- InAl4N5 [I-4]: DFT (PBEsol) elastic constant C33 266.5 GPa, elastic constant C44 152.8 GPa, Poisson's ratio (Hill average) 0.267, Vickers hardness (empirical estimate) 15.56 GPa, longitudinal speed of sound in a polycrystal 8.689 km/s, transverse speed of sound in a polycrystal 4.897 km/s
- Ba2ScAuO6 [Fm-3m]: r²SCAN+D3(BJ) lowest optical phonon at the zone centre (negative if imaginary) 122.7 cm⁻¹, mean electronic relative permittivity 5.887, long-wavelength refractive index (mean over directions) 2.426, birefringence (extraordinary less ordinary index) 0.000